Calculated properties

When Lu_Hf in monoclinic hafnium oxide (No. 14) (charge +1, spin 1, about C1 symmetry, nucleus: O with 3 Hf at 2.05 to 2.15 Å, 2.66 Å from the atom with the most spin) is calculated with DD-PBE0 on HSE06 geometries (remark: a lower, rearranged state exists; the sign means little, as η is near 1), the quadrupolar coupling constant χ of oxygen-17 is -1.06 MHz.